{"compound": "tetragonal Gd₂CuO₄", "space_group": "I4/mmm", "method": "PBEsol+SOC", "net spin moment [μ_B/atom]": 1.99}
{"compound": "(10-11) rhombohedral Co₃Ni₂ surface", "space_group": "R-3m", "system": "4.2 Å thin film", "method": "PBEsol", "net spin moment [μ_B/atom]": 1.33}
{"compound": "(1 1 0) tetragonal Pt₅NiCu₄ surface", "space_group": "P4/mmm", "system": "3.8 Å thin film", "method": "HSE06", "net spin moment [μ_B/atom]": 0.27}
{"compound": "cubic Mg₃FeO₄", "space_group": "Pm-3m", "method": "PBEsol", "net spin moment [μ_B/atom]": 0.49}
{"compound": "EuOF", "space_group": "R-3m", "system": "(0001) surface, 6.4 Å film", "method": "WC", "net spin moment [μ_B/atom]": 2.00}
{"compound": "monoclinic BaCaFeN₂", "space_group": "C2/m", "method": "HISS", "remark": "not the ground state", "net spin moment [μ_B/atom]": 0.60}
{"compound": "orthorhombic Fe₃Ni₄", "space_group": "Immm", "method": "LDA", "net spin moment [μ_B/atom]": 1.46}
{"compound": "(11-20) rhombohedral V₃PO₇ surface", "space_group": "R3m", "system": "12.0 Å thin film", "method": "PBEsol", "net spin moment [μ_B/atom]": 0.55}
{"compound": "(10-11) trigonal U₂PN₂ surface", "space_group": "P-3m1", "system": "8.7 Å thin film", "method": "PBEsol+SOC", "remark": "doubtful", "net spin moment [μ_B/atom]": 0.40}
{"compound": "(1 0 0) tetragonal Co₂AgCu surface", "space_group": "I4/mmm", "system": "8.9 Å thin film", "method": "vdW-DF", "net spin moment [μ_B/atom]": 0.89}
{"compound": "ScFe4As2", "space_group": "P42/mnm", "system": "(001) surface, 9.3 Å film", "method": "HISS", "net spin moment [μ_B/atom]": 1.59}
{"compound": "Ta3Mo2Fe", "space_group": "P4/mmm", "system": "(110) surface, 8.9 Å film", "method": "PBEsol", "net spin moment [μ_B/atom]": 0.11}
{"compound": "(0 1 0) monoclinic BiMnSe₃ surface", "space_group": "P2₁/m", "system": "12.7 Å thin film", "method": "HSE06", "net spin moment [μ_B/atom]": 0.69}
{"compound": "NiSiO3", "space_group": "C2/c", "system": "(001) surface, 9.7 Å film", "method": "BEEF-vdW", "net spin moment [μ_B/atom]": 0.40}
{"compound": "monoclinic Cu₂NiPd₄", "space_group": "C2/m", "method": "PBEsol", "net spin moment [μ_B/atom]": 0.19}
{"compound": "monoclinic MnPSe₄", "space_group": "C2/m", "method": "PBEsol", "net spin moment [μ_B/atom]": 0.37}
{"compound": "(0 1 0) orthorhombic TlFeBr₃ surface", "space_group": "Pnma", "system": "3.8 Å thin film", "method": "HISS", "net spin moment [μ_B/atom]": 0.80}
{"compound": "Hf₂V₂S₄TeSe₃", "system": "two-dimensional crystal", "method": "r2SCAN", "net spin moment [μ_B/atom]": 0.19}
{"compound": "CrPd4", "space_group": "I4/m", "method": "LDA", "remark": "not the ground state", "net spin moment [μ_B/atom]": 0.50}
{"compound": "SrCuNiF6", "space_group": "C2", "method": "PBEsol", "net spin moment [μ_B/atom]": 0.33}
{"compound": "CaCoPdGe2", "space_group": "I-4m2", "system": "(100) surface, 4.1 Å film", "method": "HSE06", "net spin moment [μ_B/atom]": 0.29}
{"compound": "(1 1 0) tetragonal Nb₅Cr₄Fe surface", "space_group": "P4/mmm", "system": "6.5 Å thin film", "method": "PBEsol", "net spin moment [μ_B/atom]": 0.48}
{"compound": "hexagonal NiCl₂", "space_group": "P6₃mc", "system": "two-dimensional crystal, 3 ML", "method": "rVV10", "net spin moment [μ_B/atom]": 0.67}
{"compound": "hexagonal NaFeH₃", "space_group": "P6₃/mmc", "method": "PBEsol+SOC", "net spin moment [μ_B/atom]": 0.35}
{"compound": "(1 0 0) tetragonal Sr₂Mn₃As₂O₂ surface", "space_group": "I4/mmm", "system": "3.9 Å thin film", "method": "PBEsol", "net spin moment [μ_B/atom]": 1.23}
{"compound": "Mn2Au10AlIn", "space_group": "I4/mmm", "method": "TASK", "net spin moment [μ_B/atom]": 0.66}
{"compound": "Heusler NbCo2Al", "space_group": "Fm-3m", "experiment": "saturation moment per atom 0.338 μB (L2_1)", "method": "PBEsol", "net spin moment [μ_B/atom]": 0.50}
{"compound": "(1 0 0) orthorhombic MnCr₂TaO₈ surface", "space_group": "Cmmm", "system": "9.5 Å thin film", "method": "r²SCAN+rVV10", "remark": "not the ground state", "net spin moment [μ_B/atom]": 0.67}
{"compound": "TiFe2Al", "space_group": "Fm-3m", "system": "(110) surface, 6.1 Å film", "method": "PBEsol", "net spin moment [μ_B/atom]": 0.45}
{"compound": "CrCo3", "space_group": "Pm-3m", "system": "(111) surface, 4.0 Å film", "method": "r2SCAN", "remark": "doubtful: the cells may be in different spin or electronic states, so their differences needn't come from the stated change", "net spin moment [μ_B/atom]": 0.37}
{"compound": "trigonal Sc₄Co₆InGa", "space_group": "P-3m1", "method": "LDA", "remark": "doubtful", "net spin moment [μ_B/atom]": 0.04}
{"compound": "(0 0 1) tetragonal PaCl₄ surface", "space_group": "I4₁/amd", "system": "7.5 Å thin film", "method": "PBEsol", "net spin moment [μ_B/atom]": 0.20}